WPd3 (I4/mmm) / DFT-r2SCAN (remark: without LO-TO splitting) / maximum zone-center phonon frequency (no LO-TO splitting): 227 cm^-1
ZrRuZnIn (F-43m) / SevenNet-l3i5 (machine-learned potential) (remark: without LO-TO splitting) / maximum zone-center phonon frequency (no LO-TO splitting): 157 cm^-1
SrIr3Ga2 (P6/mmm) / PET-OMat-S (machine-learned potential) (remark: without LO-TO splitting) / maximum zone-center phonon frequency (no LO-TO splitting): 261 cm^-1
NaSrTeI (R3m), lattice fixed to that of NaCaTeI / DFT-PBEsol (remark: without LO-TO splitting) / maximum zone-center phonon frequency (no LO-TO splitting): 170 cm^-1
Zr3N2 (R-3m), under uniaxial strain of +2.4% in the [1-100] direction, other dimensions fixed / DFT-PBEsol (remark: without LO-TO splitting) / maximum zone-center phonon frequency (no LO-TO splitting): 476 cm^-1
Eu2CuZn (R3m) / r²SCAN+D3(BJ) (remark: without LO-TO splitting) / maximum zone-center phonon frequency (no LO-TO splitting): 199 cm^-1
TaMo3 (Immm), +4.5% [010]/[001] shear strain / DFT-PBEsol (remark: without LO-TO splitting) / maximum zone-center phonon frequency (no LO-TO splitting): 269 cm^-1
ordered MgS0.2Te0.8 (I-4) / SG4 (remark: without LO-TO splitting) / maximum zone-center phonon frequency (no LO-TO splitting): 313 cm^-1
Ba3MgO (Pm-3m), under biaxial strain of -1% in the (001) plane / DFT (LDA) (remark: without LO-TO splitting) / maximum zone-center phonon frequency (no LO-TO splitting): 175 cm^-1
Ga4AlBN6 (R3), ε_[0001] = +2%, uniaxial / DFT-PBEsol (remark: without LO-TO splitting) / maximum zone-center phonon frequency (no LO-TO splitting): 762 cm^-1
Ag3BiTe4 (I4/mmm), lattice fixed to that of In3BiTe4 / PET-OMat-S (machine-learned potential) (remark: without LO-TO splitting) / maximum zone-center phonon frequency (no LO-TO splitting): 64 cm^-1
ordered Cd0.8Hg0.2S0.6Te0.4 (R3m), +4.5% [11-20]/[1-100] shear strain / DFT-r2SCAN (remark: without LO-TO splitting) / maximum zone-center phonon frequency (no LO-TO splitting): 284 cm^-1
Ga3AlNAs3 (P3m1) / DFT-PBEsol (remark: without LO-TO splitting) / maximum zone-center phonon frequency (no LO-TO splitting): 568 cm^-1
Mn3Rh (Pm-3m), under biaxial strain of +0.75% in the (001) plane / DFT-HSE06 (remark: doubtful: the cell isn't fully relaxed; without LO-TO splitting) / maximum zone-center phonon frequency (no LO-TO splitting): 361 cm^-1
Cu2HgPbS4 (I-42m), at 2 GPa / DFT-PBEsol (remark: without LO-TO splitting) / maximum zone-center phonon frequency (no LO-TO splitting): 305 cm^-1
CaPt4Ag (F-43m) / PET-MAD-S 1.6 (machine-learned potential) (remark: without LO-TO splitting) / maximum zone-center phonon frequency (no LO-TO splitting): 244 cm^-1
AuCu I, ε_[100] = +1%, uniaxial / DFT-r2SCAN (remark: without LO-TO splitting) / maximum zone-center phonon frequency (no LO-TO splitting): 191 cm^-1
CsPbBiI6 (P312) / DFT-PBEsol (remark: without LO-TO splitting) / maximum zone-center phonon frequency (no LO-TO splitting): 123 cm^-1
ScCu4Au (F-43m), lattice fixed to that of ScNi4Au / SevenNet-0 (machine-learned potential) (remark: without LO-TO splitting) / maximum zone-center phonon frequency (no LO-TO splitting): 347 cm^-1
CaMg2Pt3 (P4/mmm) / PET-OMat-S (machine-learned potential) (remark: without LO-TO splitting) / maximum zone-center phonon frequency (no LO-TO splitting): 300 cm^-1
hcp cadmium metal (P63/mmc), at p = 1.5 GPa / DFT-HSE06 (remark: without LO-TO splitting) / maximum zone-center phonon frequency (no LO-TO splitting): 91 cm^-1
ordered In0.5Al0.5As0.25Sb0.75 (P-4m2), lattice fixed to that of In2Al2PSb3 / DFT-HSE06 (remark: without LO-TO splitting) / maximum zone-center phonon frequency (no LO-TO splitting): 344 cm^-1
ilmenite-type zinc metatitanate, +2.4% biaxial strain parallel to (0001), zero out-of-plane strain / DFT-r2SCAN (remark: without LO-TO splitting) / maximum zone-center phonon frequency (no LO-TO splitting): 665 cm^-1
Ir4Ni (R-3m) / DFT-r2SCAN (remark: without LO-TO splitting) / maximum zone-center phonon frequency (no LO-TO splitting): 261 cm^-1
ordered ScAl0.5In0.5 (Fm-3m) / HISS (remark: without LO-TO splitting) / maximum zone-center phonon frequency (no LO-TO splitting): 255 cm^-1
ordered LiBeP0.5As0.5 (P4mm) / PET-OMAD-S (machine-learned potential) (remark: without LO-TO splitting) / maximum zone-center phonon frequency (no LO-TO splitting): 586 cm^-1
ordered InAs0.25Sb0.75 (Pmm2), under biaxial strain of +2% in the (001) plane / PET-OMat-S (machine-learned potential) (remark: without LO-TO splitting) / maximum zone-center phonon frequency (no LO-TO splitting): 185 cm^-1
AgScGeS4 (I-4), lattice fixed to that of AgAlGeS4 / DFT-r2SCAN (remark: without LO-TO splitting) / maximum zone-center phonon frequency (no LO-TO splitting): 401 cm^-1
CsVSe3 (C2221) / DFT-r2SCAN (remark: without LO-TO splitting) / maximum zone-center phonon frequency (no LO-TO splitting): 375 cm^-1
ScPt2Pb (Fm-3m), lattice fixed to that of ScCo2Pb / DFT-PBEsol (remark: without LO-TO splitting) / maximum zone-center phonon frequency (no LO-TO splitting): 275 cm^-1
B2S3 (Cmc21), +1% uniaxial strain along [100] / DFT-PBEsol (remark: without LO-TO splitting) / maximum zone-center phonon frequency (no LO-TO splitting): 710 cm^-1
ordered Ge0.5Si1.5C3 (Cm) / DFT-PBEsol (remark: without LO-TO splitting) / maximum zone-center phonon frequency (no LO-TO splitting): 1077 cm^-1